Relaxed structures from a DFT study of W on Hf's site next to Y on Zr's site in HfZrO4 (Pc); polar orthorhombic phase, Hf and Zr in alternate (001) planes

They can include metastable forms, forms that only their symmetry keeps from distorting, and reference structures, such as a clean host or a free molecule. Many lattices were held, and may come from another functional. Learned potentials proposed many of the starting structures, and made any amorphous part.

A supercell with the defect (23 Hf, 96 O, 1 W, 1 Y and 23 Zr atoms, charge -1, net moment 2 μB), relaxed in HSE06:
144
Lattice="-5.2731 -10.1022 5.0861 -5.25 5.0511 -10.1482 5.2808 -5.0511 -10.1641" pbc="T T T"
Zr -0.135 -1.188 -17.767
O -1.379 -4.911 -16.503
O -1.395 0.175 -16.486
O -0.711 -2.207 -15.959
Hf -2.413 -6.251 -15.211
Hf 0.197 -3.88 -15.216
Hf -2.431 -1.182 -15.212
O -3.836 -5.254 -13.965
O -1.241 -4.804 -14.005
O -3.816 -0.177 -13.958
O -1.179 0.184 -13.964
O -4.582 -7.943 -13.416
O -1.978 -7.262 -13.449
O -4.539 -2.876 -13.427
O 0.717 -2.857 -13.425
O -1.922 -2.156 -13.403
Zr -2.781 -8.913 -12.691
Y -0.094 -6.264 -12.663
Zr -5.407 -6.24 -12.683
Zr -2.753 -3.891 -12.696
Zr 2.507 -3.851 -12.679
Zr -0.141 -1.182 -12.679
Zr -2.774 1.189 -12.678
O -4.042 -10.287 -11.406
O -1.397 -9.925 -11.426
O -4.031 -5.234 -11.409
O 1.316 -5.16 -11.357
O 3.903 -4.857 -11.42
O -1.414 -4.832 -11.363
O -4.036 -0.177 -11.406
O -1.406 0.188 -11.404
O -3.357 -7.902 -10.868
O -5.982 -7.252 -10.866
O -3.346 -2.843 -10.883
O 1.917 -2.804 -10.883
O -5.977 -2.204 -10.883
O -0.701 -2.18 -10.86
O -3.343 2.202 -10.872
O -0.75 -7.28 -10.732
Hf -2.439 -11.275 -10.155
Hf 2.824 -6.212 -10.169
Hf -5.062 -3.874 -10.156
Hf -5.071 -8.923 -10.142
Hf 0.202 -8.932 -10.138
Hf -2.433 -6.227 -10.13
Hf 0.194 -3.868 -10.143
Hf -2.444 -1.18 -10.146
Hf -5.075 1.176 -10.139
O -3.817 -10.279 -8.887
O -1.184 -9.919 -8.89
O -3.825 -5.23 -8.876
O 1.446 -5.239 -8.867
O -6.443 -4.875 -8.892
O -1.18 -4.869 -8.868
O 4.072 -4.878 -8.9
O -3.81 -0.172 -8.883
O -6.437 0.162 -8.88
O -1.186 0.182 -8.884
O -1.913 -12.272 -8.356
O 3.344 -7.246 -8.372
O -4.539 -2.861 -8.386
O -1.915 -2.177 -8.351
O -4.558 -7.922 -8.34
O 0.723 -7.937 -8.337
O -7.186 -7.225 -8.335
O -1.947 -7.204 -8.277
O 0.715 -2.872 -8.339
O -7.176 -2.189 -8.347
O -4.554 2.182 -8.346
Zr -0.142 -11.288 -7.607
Zr -2.784 -8.916 -7.602
Zr 2.503 -8.928 -7.603
Zr -5.412 -6.225 -7.602
Zr -0.141 -6.241 -7.609
Zr -8.029 -3.866 -7.595
Zr -2.783 -3.86 -7.605
Zr 2.486 -3.868 -7.607
Zr -5.399 -1.214 -7.576
Zr -0.149 -1.183 -7.61
Zr -2.783 1.19 -7.604
O -4.045 -10.264 -6.328
O 1.23 -10.284 -6.342
O -1.403 -9.917 -6.334
O -9.283 -5.241 -6.323
O -4.023 -5.232 -6.319
O 1.227 -5.237 -6.324
O -6.645 -4.868 -6.339
O -1.398 -4.869 -6.326
O -4.039 -0.174 -6.331
O -1.41 0.181 -6.33
O -0.718 -12.296 -5.798
O -3.348 -7.914 -5.778
O 1.929 -7.915 -5.792
O -5.98 -7.252 -5.793
O -0.699 -7.252 -5.782
O -8.631 -2.858 -5.801
O 1.915 -2.856 -5.796
O -3.364 -2.845 -5.841
O -5.973 -2.249 -5.769
O -0.721 -2.202 -5.802
O -3.353 2.214 -5.81
Hf 0.19 -13.98 -5.079
Hf -2.446 -11.265 -5.065
Hf -5.087 -8.924 -5.058
Hf 0.196 -8.938 -5.07
Hf -7.698 -6.215 -5.07
Hf -2.43 -6.244 -5.081
W -5.023 -3.921 -5.051
Hf 0.184 -3.876 -5.075
Hf -2.452 -1.178 -5.067
O -3.83 -10.285 -3.805
O -1.198 -9.916 -3.808
O -3.852 -5.307 -3.83
O -9.094 -5.236 -3.806
O -6.455 -4.859 -3.833
O -1.201 -4.875 -3.811
O -3.762 -0.109 -3.838
O -1.164 0.173 -3.809
O -4.486 -2.972 -3.425
O -1.937 -12.277 -3.267
O -7.193 -7.221 -3.269
O -1.928 -7.23 -3.267
O 0.707 -2.871 -3.278
O -1.921 -2.18 -3.275
O -4.572 -7.942 -3.246
Zr -2.788 -3.891 -2.56
Zr -2.791 -8.916 -2.525
Zr -5.424 -6.231 -2.54
Zr -0.146 -6.246 -2.532
Zr -0.145 -1.184 -2.533
O -1.416 -9.925 -1.259
O -4.034 -5.234 -1.265
O -1.41 -4.869 -1.253
O -4.048 -10.286 -1.248
O -3.399 -2.812 -0.795
O -3.35 -7.908 -0.711
O -5.987 -7.247 -0.713
O -0.732 -2.198 -0.721
Hf -2.453 -11.277 0.01
Hf -5.085 -8.921 0.015
Hf -2.443 -6.229 0.007
O -3.82 -10.276 1.273
O -3.818 -5.232 1.267
O -4.563 -7.916 1.808
